First-principles data

1. Mg$_{6}$SSe$_{5}$ (P31m): SevenNet-0 (machine-learned potential) Hill-averaged shear modulus G$_{H}$ 17.61 GPa, aggregate Young's modulus Y (VRH) 46.94 GPa, C$_{11}$ 72.11 GPa, C$_{12}$ 37.92 GPa, C$_{13}$ 31.39 GPa, C$_{33}$ 75.10 GPa